{"formula": "solid Cd2(C7H14NS2)4 (C7H14NS2 has SMILES CC(C)N(C(=S)[S-])C(C)C)", "case": "molecular solid, P21/c, 2 f.u. per primitive cell", "xc": "rev-vdW-DF2", "mean r(Cd–S) [Å]": 2.649, "shortest intermolecular d(S···H) [Å]": 2.75, "shortest nonbonded H...H distance between molecules [Å]": 2.11, "shortest intermolecular d(S···C) [Å]": 3.52, "shortest intermolecular d(Cd···C) [Å]": 4.00}
{"formula": "fragmentation of surface-bound Mo(NH3)(CO)6 into surface-bound Mo(CO)6 and NH3 on the (001) face of beta-Mo2N terminated by molybdenum and nitrogen", "xc": "rev-vdW-DF2", "remark": "this method missed its lab check; only an estimate, as no saddle converged", "activation energy (Ea) relative to the adsorbed reactant state [eV]": 0.62}
{"formula": "MgZn7Se8", "sg": "F-43m", "case": "Bi on Se's site, an ordered alloy, on the 16e site with 4 Zn neighbours at a mean 2.47 Å, with the pure elements as reservoirs", "xc": "r2SCAN with HSE06 band edges", "remark": "not checked against measurements", "ΔHf (EF = E_VBM + Eg/2) [eV]": 3.24, "favoured charge state with the Fermi energy at the middle of the band gap [e]": 0.00}
{"formula": "amorphous phase of In-Ga-Zn-O with 2:1:2 cation stoichiometry", "case": "O atom (neighbours Ga at 1.82 Å (which has 4 O), Zn at 2.01 Å (4 O), In at 2.28 Å (5 O), In at 2.46 Å (6 O); 3.28 Å from the defect) at an O vacancy (charge +2; the missing O was bonded to 3 In; nearest metals In at 2.3 Å, In at 2.4 Å, In at 2.5 Å, Zn at 3.2 Å and In at 3.4 Å), broadened by 1 eV, energy scale aligned to the experimental peak of ZnO", "xc": "LAK with a full core hole on r2SCAN geometries", "remark": "such values missed their lab check; a learned potential made the glass; includes a lasting rearrangement of the glass", "oxygen K-edge XAS onset (0.25 Mb cross-section threshold) [eV]": 531.95, "center of mass of the O K-edge XAS spectrum between 528 and 548 eV [eV]": 538.27, "energy of the 1st of 2 peaks in the oxygen K-edge X-ray absorption spectrum [eV]": 534.6, "energy of the 2nd of 2 peaks in the O K-edge XANES [eV]": 538.7}
{"formula": "O-site F dopant in amorphous InGaZnO (In/Ga/Zn = 5/1/6)", "case": "O site, original bond lengths Zn–O 1.97 Å, In–O 2.05 Å, In–O 2.12 Å, Zn–O 2.33 Å", "xc": "DD-PBE0", "remark": "a learned potential made the glass; not checked against measurements; one site in one model; includes a lasting rearrangement of the glass", "Fermi level, counted upwards from the conduction band minimum, at which the ion takes two electrons and parts into a neutral O vacancy and a distant ion (charge +1) [eV]": 0.07}
{"formula": "beta-Si3N4", "case": "P–Ti defect pair (PSi–TiSi), charge -2, spin 1/2, about C1 symmetry, nucleus: Si with 4 N at 1.68 to 1.75 Å, 3.1 Å from the atom with the most spin, the lower in isotropic coupling's size of 2 such", "xc": "PBEsol on HSE06 geometries", "remark": "the isotropic part lacks core polarization", "isotropic ²⁹Si hyperfine parameter A_iso [MHz]": -27.8, "²⁹Si anisotropic HFCC A_aniso (A∥ = A_iso + 2A_aniso) [MHz]": 0.09}
{"formula": "fluorinated wurtzite ZnO(10-10), with 11.9 F per nm²", "case": "ligand transfer F* + TiBr4 → Br* + TiFBr3, which hands Br to a top Zn atom (originally bonded to 4 F and 1 O), 1.34 nm² cell", "xc": "ωB97M-V//r2SCAN+rVV10", "remark": "not checked against measurements; a ligand has nearly transferred in the adsorbed state; the surface is metastable, as it has a lower form", "E_ads before reaction (negative = bound) [eV]": -1.80}
{"formula": "amorphous HfO2 surface at a coverage of 6.7 OH per nm²", "case": "Cl atom (bonded to Hf of the surface) of reacted SiH3Cl (split into SiH3 (on O) and Cl (on Hf)), surface coverage 0.84 nm⁻²", "xc": "PBEsol ΔSCF on r2SCAN+rVV10 geometries", "remark": "not checked against measurements; one small patch, and a learned potential made the glass; other products may be lower", "chemical shift ΔEb of the chlorine 2p3/2 binding energy relative to chlorine bonded to silicon in SiH3Cl vapour [eV]": -3.45}
{"formula": "gas-phase protolysis B(CH3)3 + CH3C(O)OH → B(CH3)2(OC(CH3)(O)) + CH4", "xc": "CCSD(T)//ωB97X-D3(BJ)", "remark": "the same calculation in ωB97M-V missed its lab check on activation energies", "activation enthalpy at 298 K relative to the separated reactants on the singlet surface [kJ/mol]": 28.8}
{"formula": "grain-boundary diffusion of Mo in the Σ9 (114)[1-10] symmetric tilt boundary of bcc W", "xc": "RPBE", "remark": "the same calculation in r2SCAN missed its lab check", "ΔE_seg (reference: most stable solute site in bulk W, negative = segregation favored) [eV]": -0.18}
{"formula": "the reaction Al(CH3O)Cl* → Al(CH3O)* + Cl* on Al-terminated D023-ZrAl3(110)", "xc": "rev-vdW-DF2", "Al-Cl bond length in the transition state (breaking bond) [Å]": 3.34, "absolute value of the transition-state imaginary frequency, frozen slab [cm⁻¹]": 47, "q_Bader(ads) at the TS [e]": -1.34, "ZPVE correction to the forward barrier height [eV]": -0.02}
{"formula": "surface reaction HCOOH* → HCOO* + H* over Mo(321) in the presence of 1.8 adsorbed acac groups per nm²", "case": "1.67 nm² cell, acac: acetylacetonate", "xc": "RPBE//rev-vdW-DF2", "remark": "the layer has a lower arrangement that the search missed; the clean surface's cell may differ in width", "coverage-induced shift of the transition-state energy from its clean-surface value, both relative to the gas phase [eV]": -0.07}
{"formula": "θ-Al2O3", "sg": "C2/m", "case": "Hf on Al's site next to Si on Al's site, charge -1, spin 1/2, on the Al site with 4 O at a mean 1.77 Å and the Al site with 6 O at a mean 1.93 Å, about Cs symmetry, nucleus: Al with 6 O at 1.82 to 2.03 Å, 4.59 Å from the atom with the most spin", "xc": "DD-PBE0 on HSE06 geometries", "remark": "the isotropic part lacks core polarization", "a_iso(²⁷Al) [MHz]": 39.3, "²⁷Al dipolar hyperfine coupling b (A∥ = a_iso + 2b) [MHz]": 1.92}
{"formula": "TaB2", "sg": "P6/mmm", "case": "Ti interstitial migration", "xc": "HSE06 on r2SCAN geometries", "remark": "not checked against measurements; a hybrid on so coarse a k-mesh is unreliable in a metal", "in-plane migration barrier, (001) plane [eV]": 2.02}
{"formula": "Si", "case": "In–Fe defect pair (In_Si–Fe_i), lowest formation energy configuration for each q", "xc": "DFT-HSE06", "hydrostatic strain-induced shift in formation energy for charge state q = 0 at ΔV/V = -1.5% [meV]": 154, "hydrostatic strain-induced shift in formation energy for charge state q = 0 at ΔV/V = +1.5% [meV]": -149, "formation energy relative to the unstrained crystal at -2% biaxial strain in the (001) plane, most stable orientation, defect charge 0 [meV]": 215, "formation energy relative to the unstrained crystal at +2% biaxial strain in the (001) plane, most stable orientation, defect charge 0 [meV]": -270, "strain-induced shift in formation energy for the lowest-energy defect orientation, uniaxial stress along [110], -1% strain, q = 0 [meV]": 40, "strain-induced shift in formation energy for the lowest-energy defect orientation, uniaxial stress along [110], +1% strain, q = 0 [meV]": -64}
{"formula": "amorphous HfAl2O5", "case": "reaction Al-O + H2 → Al-H + H-O of one molecule with one Al-O bond, at one 1.82 Å bond picked as typical, with the attacked Al bonded to 5 O, and the leaving O to 3 Al at angles of 98° and 132° to the bond", "xc": "transition-state theory on r2SCAN+rVV10", "remark": "not checked against measurements; a learned potential made the glass; other bonds change too; the attacked bond doesn't fully break; no tunnelling or back reaction", "log10 prefactor (s⁻¹, incl. ZPE term, 25 °C)": 13.9, "log10 prefactor (s⁻¹, incl. ZPE term, 400 °C)": 13.4, "log10 prefactor (s⁻¹, incl. ZPE term, 900 °C)": 13.1}
{"formula": "OH⁻ attack on a SiF3-NHSi(CH3)3 cluster representing SiCN with Si–N bond rupture in aqueous medium", "case": "microsolvated by 3 extra waters, 1 mol/L etchant, associative route", "xc": "ωB97M-V/SMD//B3LYP-D4", "remark": "this method missed its lab check", "E_elec(RC) rel. to isolated reactants [kJ/mol]": -42.7, "electronic energy ΔE of transition state 1 (hydrogen transfer and Si–O bond formation) referenced to the free reactants [kJ/mol]": -32.9, "ΔEel (separated reactants → INT1 adduct) [kJ/mol]": -146.5, "electronic energy change from the isolated reactants to transition state 2 (hydrogen transfer) [kJ/mol]": -85.8, "INT2 (adduct) electronic energy relative to infinitely separated reactants [kJ/mol]": -98.0, "electronic energy of the third saddle point (H transfer) relative to the separated-reactant limit [kJ/mol]": -92.5}
{"formula": "silver replacing one titanium atom 1.3 Å below the silicon-terminated (021) face of C49-TiSi2", "case": "lattice parameters a < c < b, relaxed Ag sits off-site", "xc": "r2SCAN+rVV10 on rescaled rev-vdW-DF2 geometries", "remark": "the same calculation in rev-vdW-DF2 missed its lab check on pure metals; the real surface would probably be partly covered by its own adatoms", "reaction energy ΔE for host + Ag(s) → Ag-substituted host + Ti(s) [eV]": 2.79, "impurity segregation energy, E(this site) − E(same site type 4.5 Å deep) [eV]": -1.69}
{"formula": "GaAs", "case": "diffusion of the S_As-V_As complex, path: the lowest for long-range travel, charge -2", "xc": "DFT-r2SCAN", "remark": "a rival form or path lies close; this method missed its lab check", "minimum eigenvalue of ΔPij = Pij(saddle) − ⟨Pij(ground state)⟩, averaged over orientations, P being the elastic dipole tensor (positive for expansion) [eV]": -22.0, "middle eigenvalue of ΔP = P_saddle − ⟨P_ground state⟩, with ⟨ ⟩ the average over orientations (positive for lattice expansion) [eV]": 2.1, "highest principal value of the activation elastic dipole tensor (saddle point minus orientation-averaged ground state, positive for expansion) [eV]": 6.3}
{"formula": "amorphous phase of In-Ga-Zn-O with 2:1:3 cation stoichiometry", "case": "Zn atom (bonded to 4 O; 3.97 Å from the defect) at an O vacancy holding one H (charge -1; as H on metal; the missing O was bonded to 2 In, 1 Ga and 1 Zn; nearest metals In at 1.8 Å, In at 2.2 Å, Ga at 2.4 Å, Zn at 2.8 Å and Zn at 3.4 Å)", "xc": "HSE06 on r2SCAN geometries", "remark": "such values missed their lab check; a learned potential made the glass; it may ionize in a larger cell; metals trap two of the electrons, and in HSE06 such forms are almost never as stable as charge +1; includes a lasting rearrangement of the glass", "⁶⁷Zn quadrupolar coupling constant C_Q [MHz]": -22.1}
{"formula": "calcium and germanium co-doped GaN, rocksalt phase, at 4.17% and 4.17% of the cation sites, respectively", "case": "σ = 0, single SQS configuration, Ga44Ca2Ge2N48", "xc": "DFT (LDA)", "remark": "not checked against measurements", "a-axis length [Å]": 4.210}
{"formula": "hydroxylated (101) face of α-cristobalite SiO2 with 4.9 OH nm⁻² present as single silanols", "case": "band of the bend of OH bonded to Hf and Si (one mode per cell) at the reacting site before the step O-HfBr3* + NH3 → O-HfBr2(NH2)* + HBr (earlier: HfBr4 binds at O-H and loses Br as HBr), cell area 1.6 nm²", "xc": "DFT-PBEsol", "remark": "such values missed their lab check in r2SCAN+rVV10", "harmonic wavenumber [cm⁻¹]": 1151}
{"formula": "NbP", "sg": "I41md", "case": "freestanding (100) thin film (t = 0.67 nm), 4 atomic planes, ordered array of 2.6 F adatoms per nm² on the upper surface", "xc": "DFT-r2SCAN", "Fermi-level DOS normalized per conductor atom [states/(eV atom)]": 0.463}
{"formula": "extra Ir atom in amorphous SiOₓ with x = 1.5", "case": "charge 0 e, most stable site in each amorphous cell, cell-averaged", "xc": "DFT-r2SCAN", "remark": "not checked against measurements; the glass is a bond-switching model", "dissolution energy relative to bulk Ir [eV]": 1.14, "dissolution energy with respect to a free Ir atom [eV]": -5.97}
{"formula": "gaseous Mo(C6H6)(CO)", "case": "name: (benzene)(carbonyl)molybdenum", "xc": "binary-encounter-Bethe (BEB) theory on G0W0 levels//ωB97X-D3(BJ)", "remark": "not checked against measurements", "total electron-impact ionization cross section at 8 eV [Å²]": 1.03, "total electron-impact ionization cross section at 10 eV [Å²]": 2.62, "total electron-impact ionization cross section at 12 eV [Å²]": 4.34, "total electron-impact ionization cross section at 15 eV [Å²]": 7.26, "total electron-impact ionization cross section at 20 eV [Å²]": 12.5, "total electron-impact ionization cross section at 30 eV [Å²]": 19.6}
{"formula": "OH-terminated amorphous InGaZnO4 (6.9 OH nm⁻²)", "case": "band of the bend of OH bonded to Ga and In (the lower in wavenumber of 2 such; one mode per cell) at the reacting site before the step O-AlCl2* + H2O → O-AlCl(OH)* + HCl (earlier: AlCl3 monomer binds at O-H and loses Cl as HCl), cell area 1.2 nm²", "xc": "DFT-PBEsol", "remark": "not checked against measurements; one small patch, and a learned potential made the glass; rough, from few k-points", "IR band intensity per simulation cell (sum over both field directions parallel to the surface) [km/mol]": 73}
{"formula": "layered hexagonal (held flat) AlN with Mg on 12.5% of the cation sites and Zr on 12.5% of the cation sites, with the dopants filling adjacent basal planes in turn", "case": "unstrained Al36Mg6Zr6N48 supercell", "xc": "r2SCAN+rVV10", "remark": "not checked against measurements", "a-axis length [Å]": 3.415, "unit-cell dimension along the c axis [Å]": 4.210}
{"formula": "baddeleyite (ZrO2)", "case": "As-on-O substitution (AsO), 3-fold O site, q = +5, relaxed to an off-site As_i–V_O-like geometry, no phonon–carrier scattering, defect density 1e20 cm⁻³", "xc": "HSE06 (partly with r2SCAN force constants) + T-matrix and Boltzmann transport", "remark": "the same calculation in r2SCAN missed its lab check on dopants that give free carriers; the host's anharmonic force constants fit less well than usual", "average inverse relaxation time for phonon-defect scattering at 1.5 THz (mass term only) [ns⁻¹]": 0.32, "average inverse relaxation time for phonon-defect scattering at 2 THz (mass term only) [ns⁻¹]": 1.7, "average inverse relaxation time for phonon-defect scattering at 3 THz (mass term only) [ns⁻¹]": 50, "average inverse relaxation time for phonon-defect scattering at 4 THz (mass term only) [ns⁻¹]": 33, "average inverse relaxation time for phonon-defect scattering at 6 THz (mass term only) [ns⁻¹]": 38, "average inverse relaxation time for phonon-defect scattering at 8 THz (mass term only) [ns⁻¹]": 29}
{"formula": "the gas-phase oxidative addition IrH(PF3)3 + CH3CH2I → IrH(C2H5)I(PF3)3", "xc": "PBE0-D3(BJ)//ωB97X-D3(BJ)", "remark": "the same calculation in ωB97M-V missed its lab check on transition metals' reaction enthalpies", "ΔrH(298 K) [kJ/mol]": -137.8}
{"formula": "substitutional Ru on W sites at the WSi2(110)/TiN(111) interface (tetragonal WSi2, Ti-terminated TiN)", "case": "A = 0.71 nm² per solute, coincidence lattice of 4:9 surface meshes, azimuthal rotation 0.2°, TiN strained by 1.2% and 0.4%", "xc": "DFT-r2SCAN", "remark": "this method missed its lab check; an idealized interface, with no sites tried inside the TiN; the conductor would break within itself first", "Rice-Wang change in work of separation per solute atom, solute on the WSi2 fracture surface (negative if embrittling) [eV]": -1.00, "change in ideal work of separation per unit area on solute segregation, solute remaining on the WSi2 surface [J/m^2]": -0.23}
{"formula": "indium interstitial near the heterointerface of an amorphous Al2O3 film on amorphous InGa3Zn2O8", "case": "2.8 Å into the amorphous InGa3Zn2O8 from interface 1, bonded to 6 O at charge +3, bonded to 1 Ga + 3 O at charge +1", "xc": "DFT-HSE06", "remark": "one site in one model", "total spin magnetic moment (q = +3) [μ_B]": 0.00, "d(In–O), shortest bond of the In atom, q = +3 [Å]": 2.063, "q_IAO(In), charge state +3 [e]": 1.22}
{"formula": "Si2H6* dissociation to SiH3SiH2* + H* on Cl/Rh(211) with 5.6 Cl atoms/nm²", "case": "surface cell area 1.07 nm²", "xc": "rev-vdW-DF2", "remark": "this method missed its lab check on clean surfaces' barriers; the saddle has no imaginary mode on a rigid slab; the saddle is mainly another motion than the bond's breaking", "transition-state energy referenced to the vapor-phase reactant [eV]": -0.23}